Sc2SnSe2S2 [Cm] | hybrid DFT (HSE06) | formation energy: -1.55 eV/atom
CdHgZn2S4 [Cm], +1.5% uniaxial strain along [010] | sX-LDA | theoretical band gap: 1.76 eV
cubic HfZrMoAu [F-43m, no. 216] | DFT (PBEsol) | lowest optical phonon at the zone centre (negative if imaginary): 121.1 cm⁻¹ | electron-phonon coupling constant λ: 0.409 | electrons' mean free path at 300 K: 5.232 nm
rhombohedral Si5Ge3Sn2 [R3m, no. 160] | SCAN+rVV10 | theoretical band gap: 0.00 eV
rhombohedral Hg5SeTe4 [R3m, no. 160] | Stillinger-Weber (force field) | bulk modulus: 44 GPa
trigonal SnSe [P3m1, no. 156], +1.2% (0001) biaxial strain | r2SCAN+rVV10 | strain normal to the (0001) plane: -1.471 %
rhombohedral In3PO7 [R3m, no. 160] | DFT (r2SCAN) (remark: without LO-TO splitting) | highest zone-center phonon frequency: 1044 cm-1
SrCuO2 [Cmcm] | BEEF-vdW | formation energy: -1.68 eV/atom
tetragonal ErFe2Si2 [I4/mmm, no. 139], -1% (001) biaxial strain | hybrid DFT (HSE06) | net magnetic moment: 1.02 μB/atom
FrK2I2Br [Cm] | DFT (r2SCAN) | lattice constant a: 26.78 Å | lattice constant b: 5.061 Å | lattice constant c: 8.773 Å | density: 3.754 g/cm³ | mean distance to the nearest neighbour: 3.508 Å | β of the conventional cell: 109.1 °
hexagonal Sc3Pt2Sn3 [P-62m, no. 189] | GAM | density of states within about 0.2 eV of the Fermi level: 0.540 states/eV per atom
Cs2BiOF5 [I4mm], on the lattice of Cs2SbOF5 | GW (G₀W₀@HSE06) | theoretical smallest direct gap: 5.689 eV
LuAu4 [I4/mmm] | optB86b-vdW (remark: doubtful: it includes the strain energy of another functional's geometry) | formation energy: -0.47 eV/atom
tetragonal YRu2GeSi [I4mm, no. 107] | r2SCAN+SOC | formation energy: -0.85 eV/atom
cubic Ar [Pm-3n, no. 223], under 6 GPa pressure | HSE06+D3 | volume: 25.8 Å³/atom
wurtzite ZnO [P63mc, no. 186], under uniaxial strain of +0.5% in the [1-100] direction | PET-OMAD-S+D3(BJ) (machine-learned potential) | energy relative to the unstrained cell: 0.085 meV/atom | uniaxial stress, positive in tension: 0.500 GPa